Simulation summary

We ran r2SCAN+rVV10 on monoclinic Tb₂OBr₃ (space group C2/m, monoclinic) (remark: 4f moments left out) and found that its net magnetic moment per unit area of a freestanding monolayer is 0 μB per nm².
We ran DFT (r2SCAN) on RbLuF4 (space group Pmma) (remark: without LO-TO splitting) and found that its top zone-centre optical mode is 476 1/cm.
When orthorhombic AuKRbSb (space group Pmmn, orthorhombic) is calculated with r2SCAN+rVV10, the magnetic moment per atom is 0.0 μ_B/atom.
When monoclinic SnHf₂O₆ (space group P2₁/c, monoclinic) is calculated with DFT (r2SCAN), the bulk modulus K is 203 GPa.
When monoclinic Nd₂SiO₅ (neodymium oxyorthosilicate) (space group P2₁/c, monoclinic) is calculated with DFT (r2SCAN), the bulk modulus K is 114 GPa.
When MnFeCo4AlSi (space group P4/mmm) is calculated with DFT (r2SCAN), the magnetic moment per atom is 1.2 μ_B/atom.
We ran r2SCAN+rVV10 on the (10-12) surface of Ga3AsS3 (space group P63mc) and found that its surface formation energy is 0.7 J m⁻².
When monoclinic VTiZnLiN₄ (112) (space group Pc, monoclinic) is calculated with DFT (r2SCAN), the surface formation energy is 1.8 J m⁻².
We ran DFT (r2SCAN) on monoclinic PtIr₃Ge₄ (space group Pm, monoclinic) and found that its magnetic moment per atom is 0.0 μ_B/atom.
We ran DFT (r2SCAN) on half-Heusler TiNiGe (space group F-43m) and found that its shear modulus G is 94 GPa and its Young modulus is 236 GPa.
When cubic CoZn₃Te₄ (space group P4̄3m, cubic) is calculated with hybrid DFT (HSE06), the calculated smallest direct band-gap energy Eg,dir is 2.24 eV and the calculated band gap with SOC is 1.97 eV.
We ran hybrid DFT (HSE06) on trigonal B₂₁O₂₄N₅ (space group P312, trigonal) and found that its calculated smallest direct band-gap energy Eg,dir is 6.43 eV, its mass density is 0.87 g/cm³ and its energy relative to competing phases is 38 meV atom⁻¹.